First-principles data

Q: What does MACE-MPA-0 (machine-learned potential) give for tetragonal Pt₂CuAl [No. 123] (uniaxially strained by +3% along [110])?
A: The elastic strain energy is 7.745 meV atom⁻¹ and the tension-positive uniaxial stress is 5.432 GPa.

Q: What does PBE give for monoclinic FeZnAsCl [No. 8] ((001)-plane biaxial strain: +2.4%)?
A: The maximum local spin moment is 3.072 μ_B.